Simulation summary

orthorhombic YMgFe$_{2}$ in Pmma; r2SCAN meta-GGA (remark: the magnetic order is undecided); maximum magnetic moment on an individual atom 2.88 μ_B; volume magnetization μ$_{0M}$ 0.71 T; unsigned degree of spin polarisation at E$_{F}$ 25 %; lowest energy among non-FM spin configurations, referenced to FM 0.0 meV per magnetic atom
orthorhombic NbCoPd$_{4}$ in Amm2; r2SCAN meta-GGA; maximum magnetic moment on an individual atom 2.00 μ_B; volume magnetization μ$_{0M}$ 0.00 T; unsigned degree of spin polarisation at E$_{F}$ 0.00 %; lowest energy among non-FM spin configurations, referenced to FM -7 meV per magnetic atom
rhombohedral Mg$_{8}$Co$_{3}$Cu$_{5}$Sb$_{8}$ in R3m; r2SCAN meta-GGA (remark: the magnetic order is undecided); maximum magnetic moment on an individual atom 1.11 μ_B; volume magnetization μ$_{0M}$ 0.08 T; unsigned degree of spin polarisation at E$_{F}$ 31 %; lowest energy among non-FM spin configurations, referenced to FM 3 meV per magnetic atom
orthorhombic ErMnGa in Pnma; r2SCAN meta-GGA (remark: 4f moments left out); maximum magnetic moment on an individual atom 3.86 μ_B; volume magnetization μ$_{0M}$ 0.00 T; unsigned degree of spin polarisation at E$_{F}$ 0.00 %; lowest energy among non-FM spin configurations, referenced to FM -79 meV per magnetic atom
trigonal GeTaS$_{4}$ in P3m1; r²SCAN+rVV10 (remark: the magnetic order is undecided); maximum magnetic moment on an individual atom 0.32 μ_B; volume magnetization μ$_{0M}$ 0.07 T; unsigned degree of spin polarisation at E$_{F}$ 60 %; lowest energy among non-FM spin configurations, referenced to FM 0.0 meV per magnetic atom
trigonal MnPdGe$_{2}$ in P31m; r2SCAN meta-GGA (remark: the magnetic order is undecided); maximum magnetic moment on an individual atom 4.11 μ_B; volume magnetization μ$_{0M}$ 0.63 T; unsigned degree of spin polarisation at E$_{F}$ 12 %; lowest energy among non-FM spin configurations, referenced to FM 0.0 meV per magnetic atom
Mn2Ti3N5 in R-3m; r²SCAN+U; maximum magnetic moment on an individual atom 4.11 μ_B; volume magnetization μ$_{0M}$ 0.00 T; unsigned degree of spin polarisation at E$_{F}$ 0.00 %; lowest energy among non-FM spin configurations, referenced to FM -65 meV per magnetic atom
monoclinic Mn$_{2}$VTe$_{5}$ in C2/m; r²SCAN+rVV10; maximum magnetic moment on an individual atom 3.89 μ_B; volume magnetization μ$_{0M}$ 0.52 T; unsigned degree of spin polarisation at E$_{F}$ 83 %; lowest energy among non-FM spin configurations, referenced to FM 35 meV per magnetic atom
Na6Li2Co5MnW6O28 in Cm; r²SCAN+U (remark: the magnetic order is undecided); maximum magnetic moment on an individual atom 4.33 μ_B; volume magnetization μ$_{0M}$ 0.04 T; lowest energy among non-FM spin configurations, referenced to FM -33 meV per magnetic atom
monoclinic SrIr$_{2}$O$_{5}$ in Pm; r2SCAN meta-GGA (remark: the magnetic order is undecided); maximum magnetic moment on an individual atom 0.75 μ_B; volume magnetization μ$_{0M}$ 0.05 T; unsigned degree of spin polarisation at E$_{F}$ 19 %; lowest energy among non-FM spin configurations, referenced to FM -3 meV per magnetic atom
MnFeF6 in P-3; HSE06 hybrid DFT; maximum magnetic moment on an individual atom 4.13 μ_B; volume magnetization μ$_{0M}$ 0.22 T; lowest energy among non-FM spin configurations, referenced to FM -35 meV per magnetic atom
BiCu3O4 in P2/m; r²SCAN+rVV10; maximum magnetic moment on an individual atom 0.60 μ_B; volume magnetization μ$_{0M}$ 0.00 T; lowest energy among non-FM spin configurations, referenced to FM -36 meV per magnetic atom
Rb3Cu2O5 in Cmcm; r²SCAN+U (remark: the magnetic order is undecided); maximum magnetic moment on an individual atom 0.94 μ_B; volume magnetization μ$_{0M}$ 0.05 T; lowest energy among non-FM spin configurations, referenced to FM 0.0 meV per magnetic atom
trigonal Li$_{2}$CrNb$_{2}$S$_{6}$ in P$\bar{3}$m1; r²SCAN+rVV10; maximum magnetic moment on an individual atom 2.63 μ_B; volume magnetization μ$_{0M}$ 0.00 T; unsigned degree of spin polarisation at E$_{F}$ 0.00 %; lowest energy among non-FM spin configurations, referenced to FM -40 meV per magnetic atom
orthorhombic Fe$_{3}$GaAl$_{2}$ in Pmmm; r2SCAN meta-GGA; maximum magnetic moment on an individual atom 2.30 μ_B; volume magnetization μ$_{0M}$ 0.00 T; unsigned degree of spin polarisation at E$_{F}$ 0.00 %
hexagonal Hf$_{2}$Mn$_{3}$Al in P6$_{3}$/mmc; r2SCAN meta-GGA (remark: the magnetic order is undecided); maximum magnetic moment on an individual atom 3.18 μ_B; volume magnetization μ$_{0M}$ 0.00 T; unsigned degree of spin polarisation at E$_{F}$ 0.00 %; lowest energy among non-FM spin configurations, referenced to FM -61 meV per magnetic atom
orthorhombic CoFeSe$_{3}$ in Pca2$_{1}$; r²SCAN+rVV10 (remark: the magnetic order is undecided); maximum magnetic moment on an individual atom 3.10 μ_B; volume magnetization μ$_{0M}$ 0.12 T
Fe2GeO5 in C2/c; r2SCAN meta-GGA; maximum magnetic moment on an individual atom 3.72 μ_B; volume magnetization μ$_{0M}$ 0.00 T; lowest energy among non-FM spin configurations, referenced to FM -215 meV per magnetic atom
Mn2AlSn3Si3 in Cmmm; r2SCAN meta-GGA; maximum magnetic moment on an individual atom 0.41 μ_B; volume magnetization μ$_{0M}$ 0.02 T; unsigned degree of spin polarisation at E$_{F}$ 37 %
TiTcO4 in I41md; r²SCAN+U; maximum magnetic moment on an individual atom 1.59 μ_B; volume magnetization μ$_{0M}$ 0.00 T; lowest energy among non-FM spin configurations, referenced to FM -99 meV per magnetic atom
hexagonal CoPb in P6/mmm; r2SCAN meta-GGA; maximum magnetic moment on an individual atom 1.63 μ_B; volume magnetization μ$_{0M}$ 0.02 T; unsigned degree of spin polarisation at E$_{F}$ 1 %; lowest energy among non-FM spin configurations, referenced to FM -29 meV per magnetic atom
tetragonal SrCa$_{4}$Si$_{2}$ in I$\bar{4}$m2; r2SCAN meta-GGA (remark: the magnetic order is undecided); maximum magnetic moment on an individual atom 0.12 μ_B; volume magnetization μ$_{0M}$ 0.01 T; unsigned degree of spin polarisation at E$_{F}$ 6 %
orthorhombic Pu$_{5}$AgHg$_{2}$ in Cmmm; r2SCAN meta-GGA; maximum magnetic moment on an individual atom 5.71 μ_B; volume magnetization μ$_{0M}$ 1.72 T; unsigned degree of spin polarisation at E$_{F}$ 47 %; lowest energy among non-FM spin configurations, referenced to FM 33 meV per magnetic atom
rhombohedral MnFeSc$_{2}$O$_{6}$ in R3m; r²SCAN+U; maximum magnetic moment on an individual atom 3.83 μ_B; volume magnetization μ$_{0M}$ 0.00 T; lowest energy among non-FM spin configurations, referenced to FM -115 meV per magnetic atom